amorphous multicomponent oxide with In, Ga and Zn cations in a mole ratio of 2:2:1, O atom (bonded to 2 In and 2 Ga at 1.90 to 2.33 Å), defect-free, quenched sample 1; LAK on r2SCAN geometries (remark: such values missed their lab check; a learned potential made the glass); NQCC C_Q for ¹⁷O: -1.76 MHz
amorphous-phase InGaZnO4, O atom (neighbours Ga at 1.89 Å (which has 4 O), Zn at 2.04 Å (4 O), In at 2.19 Å (5 O), In at 2.36 Å (6 O)), defect-free, quenched sample 1, 1 eV broadening, energy scale calibrated to ZnO's measured peak; r2SCAN with half a core hole (remark: such values missed their lab check; a learned potential made the glass); O K-edge absorption threshold (taken at a cross-section of 0.25 Mb): 531.99 eV; E_centroid (O K-edge XAS, 528–548 eV): 538.57 eV; photon energy of the 1st of 4 absorption maxima at the oxygen K edge: 534.0 eV; hν at the 2nd of 4 O K-edge absorption maxima: 536.4 eV; O K-edge XAS peak energy E_peak (3rd of 4): 538.6 eV; photon energy of the 4th of 4 absorption maxima at the oxygen K edge: 544.4 eV
monoclinic HfO2(001) on amorphous SiO2, Hf atom (bonded to 6 O at 2.02 to 2.22 Å; 2.4 Å from the defect's centre; 1.5 Å into the monoclinic HfO2 from the interface) at an O vacancy (charge -1; spin moment 1 μB; 0.2 Å into the monoclinic HfO2 from the interface) in a stack; PBEsol ΔSCF on HSE06 geometries (remark: atoms' shifts narrowly missed their lab check; one small model of the interface; the mean of any spin-split line; the frozen core made Hf's shifts 21% too large in test molecules); Hf 4f CLS vs. the average BE in the defect-free m-HfO2 interior: -0.93 eV
gas-phase ion-pair dissociation e⁻ + CFBr → CBr⁺ + F⁻ + e⁻; CCSD(T)//ωB97X-D3(BJ) (remark: not checked against measurements); 0 K thermochemical threshold energy: 10.22 eV
Cl-passivated Si(001)-(2×1) with one C atom immediately below the reaction site, reaction H2(g) + Cl* → H* + HCl(g) (exchange with a surface group; the two bonds swap partners) at a surface Si atom, 2.36 nm² cell; ωB97M-V//r2SCAN+rVV10 (remark: not checked against measurements); E_ads before reaction (negative = bound): -0.04 eV; reaction energy with both reactants and products at infinite separation: 0.70 eV; reaction energy to the adsorbed product state, referenced to the separated reactants, before desorption: 0.55 eV; E_des (product): 0.15 eV
gaseous Pt(CO)2, name: dicarbonylplatinum; ωB97M-V//ωB97X-D3(BJ); Pt 5d contribution to the hole orbital after ionisation without geometry relaxation: 53 %; Pt 6s contribution to the hole orbital after ionisation without geometry relaxation: 40 %; C 2p contribution to the hole orbital after ionisation without geometry relaxation: 4 %; RMS radius of the orbital vacated by vertical ionization: 1.4 Å
wurtzite AlN alloyed with Sc at 33.3% of cation sites, where Sc-containing and Sc-free basal cation planes alternate, stress-free, Al32Sc16N48 cell; DFT-r2SCAN; piezoelectrically stiffened longitudinal sound velocity along the c axis: 9.09 km/s
α-aluminum oxide, As atom occupying an Al lattice site, charge +1, spin 1/2, about C3 symmetry, nucleus: O with 4 Al at 1.86 to 1.98 Å, 4.17 Å from the atom with the most spin, mean of 3 alike; DD-PBE0 on HSE06 geometries (remark: this charge is never the stable one); isotropic ¹⁷O HFCC: -4.39 MHz; ¹⁷O dipolar hyperfine coupling T (A∥ = a_iso + 2T): -1.05 MHz; electric quadrupole interaction constant eQV_zz/h of O-17: 2.25 MHz; site spin magnetisation (Voronoi-cell integration): 0.006 electrons